Calculated properties

PBEsol gives La2O9SiTi2 [No. 12] (remark: doubtful) a hole eff. mass (directional harmonic avg.) of 2.818 m0.
r2SCAN gives MgHg2ZnTe4 [R3m] a hole eff. mass (directional harmonic avg.) of 0.144 m0.
optPBE-vdW gives Al3AsInP2Sb [No. 8] (under biaxial strain of +1% in the (100) plane) a hole eff. mass (directional harmonic avg.) of 0.228 m0.
r2SCAN gives beryllium copper gallium sulfide (BeCuGaS3) [No. 9] (remark: doubtful) a hole eff. mass (directional harmonic avg.) of 0.812 m0.
r2SCAN predicts that F4K2O2Ru [No. 12] (remark: doubtful) has a hole eff. mass (directional harmonic avg.) of 7.118 m0.
r2SCAN gives Ag2AsK2PRb2 [No. 1] (67% unlike-species pairs, P1 ordering) (remark: doubtful) a hole eff. mass (directional harmonic avg.) of 2.716 m0.
SCAN+rVV10 gives InAsS4 [I-4] a hole eff. mass (directional harmonic avg.) of 0.901 m0.
PBEsol gives bismuth molybdenum oxide (Bi2MoO6) [No. 121] (remark: doubtful) a hole eff. mass (directional harmonic avg.) of 3.142 m0.
r²SCAN+D4 gives Al2SeSCl2 [Pm] (remark: doubtful) a hole eff. mass (directional harmonic avg.) of 0.907 m0.
LDA gives Cl2FLa [No. 160] a hole eff. mass (directional harmonic avg.) of 1.247 m0.
r²SCAN+rVV10 predicts that indium tin chromium chloride (InSnCrCl6) [No. 143] (shear strain of +3% between the [1-100] and [11-20] directions) has a hole eff. mass (directional harmonic avg.) of 1.941 m0, a maximum site-projected spin moment of 2.768 μ_B, an E_strain of 1.059 meV per atom and a tangential stress of 0.463 GPa.
rev-vdW-DF2 predicts that ClGaS [No. 38] (under biaxial strain of -0.75% in the (001) plane) has a hole eff. mass (directional harmonic avg.) of 1.586 m0, an E_strain of 0.955 meV per atom and an avg. in-plane stress (+ = tension) of -0.553 GPa.
GLLB-SC gives cubic strontium tin oxide [No. 221] ((111)-plane biaxial strain: +3%, cell clamped out of plane) (remark: doubtful) a hole eff. mass (directional harmonic avg.) of 1.278 m0.
r2SCAN gives strontium scandium oxide (Sr3Sc4O9) [No. 146] (remark: doubtful) a hole eff. mass (directional harmonic avg.) of 1.389 m0.
MS-B86bl predicts that BaHISe [No. 186] has a hole eff. mass (directional harmonic avg.) of 2.096 m0.
PBEsol gives lanthanum palladium oxide (La4PdO7) [No. 12] a hole eff. mass (directional harmonic avg.) of 1.872 m0.
r²SCAN+D3(BJ) predicts that CdClI [No. 11] has a hole eff. mass (directional harmonic avg.) of 0.728 m0.
r²SCAN+D3(BJ) predicts that C14H8N2Se3 [No. 29] (at a pressure of 4 GPa) has a hole eff. mass (directional harmonic avg.) of 3.434 m0.
PBEsol predicts that Au2BaGeS2Se2 [No. 18] (lattice fixed to that of SrAu2GeS2Se2) has a hole eff. mass (directional harmonic avg.) of 0.444 m0.
LDA gives C34H54S2 [P-1] a hole eff. mass (directional harmonic avg.) of 3.567 m0.
r2SCAN gives CI4 (tetraiodomethane) [No. 121] a hole eff. mass (directional harmonic avg.) of 1.377 m0.
PBEsol gives lithium niobium oxide (Li7NbO6) [No. 146] a hole eff. mass (directional harmonic avg.) of 1.208 m0.
MS-B86bl predicts that C4H3BrN2 [P21/c] (at 3 GPa) has a hole eff. mass (directional harmonic avg.) of 1.571 m0.
optB88-vdW predicts that monoclinic benzene (C6H6) [No. 14] (under biaxial strain of +3% in the (001) plane) (remark: doubtful) has a hole eff. mass (directional harmonic avg.) of 2.889 m0.
non-SCC DFTB+LJ (tight binding) gives MoS3 [Pnma] (+2.4% biaxial strain in the (001) plane, other dimensions held) (remark: doubtful) a hole eff. mass (directional harmonic avg.) of 2.707 m0.
LDA gives WCl6 (tungsten(VI) chloride) [No. 148] (shear strain of +6.75% between the [1-100] and [11-20] directions) a hole eff. mass (directional harmonic avg.) of 3.335 m0.
PBEsol predicts that LaAlTa2O8 [I-4] has a hole eff. mass (directional harmonic avg.) of 1.545 m0.
GLLB-SC predicts that wurtz-stannite AgCd2GaS4 (under biaxial strain of -1.5% in the (001) plane) has a hole eff. mass (directional harmonic avg.) of 0.550 m0.
SOGGA gives Pb2ZrO2Se2 [I4/mmm] (+3% uniaxial strain along [110]) a hole eff. mass (directional harmonic avg.) of 0.267 m0, an E_strain of 10.82 meV per atom and a uniaxial stress (+ tensile, − compressive) of 5.836 GPa.
PBEsol gives Br10CsP2Rb3 [No. 25] (at a pressure of 0.5 GPa) a hole eff. mass (directional harmonic avg.) of 1.553 m0.
SCAN predicts that AgTaO3 (silver tantalate) [No. 12] (at a pressure of 6 GPa) (remark: doubtful) has a hole eff. mass (directional harmonic avg.) of 1.635 m0.
r²SCAN+rVV10 predicts that C10H14O4Pt [No. 2] (under biaxial strain of +0.5% in the (001) plane) (remark: doubtful) has a hole eff. mass (directional harmonic avg.) of 2.276 m0.